Simulation summary

DD-PBE0 on HSE06 geometries predicts that Re on Si's site in zinc-blende SiGe (F-43m) (an ordered alloy, charge +1, spin 1, about Td symmetry, nucleus: Si with 4 Ge at 2.40 Å, 7.85 Å from the atom with the most spin, mean of 12 alike) has a net spin within the atom's Voronoi cell of 0.002 electrons.